Computed values

Calculations on Ac2CrO6 [C2/c] with r2SCAN yield a mean Bader charge (Cr) of 2.18 e, a mean Bader charge (Ac) of 2.31 e and a mean Bader charge (O) of -1.13 e.

Calculations on SrIrAlSi2 [I-4m2] with r2SCAN yield a states at the Fermi level per eV per atom of its element (Sr 4d) of 0.31, a states at the Fermi level per eV per atom of its element (Ir 5d) of 0.46, a states at the Fermi level per eV per atom of its element (Al 3p) of 0.082 and a states at the Fermi level per eV per atom of its element (Si 3p) of 0.20.